Q: What does DD-PBE0 on HSE06 geometries give for Au on Si's site next to Ga on Si's site in diamond cubic Si in Fd-3m (charge -1, spin 1/2, about Cs symmetry, nucleus: Au with 3 Si at 2.36 to 2.39 Å and 1 Ga at 2.65 Å, part of the defect, 2.39 Å from the atom with the most spin) (remark: transition-metal guests' couplings missed their lab check; the orbital term is left out, and may be large)?
A: The ¹⁹⁷Au isotropic hyperfine coupling constant is -29.4 MHz and the b(¹⁹⁷Au) (A∥ = A_iso + 2b) is 17.9 MHz.